First-principles data

GFN1-xTB (tight binding) gives In7P4As3 (R3m) (ordered R3m structure with 43% unlike-atom pairs) an E − E(R3m order, 29% unlike pairs) of -2.396 meV atom⁻¹.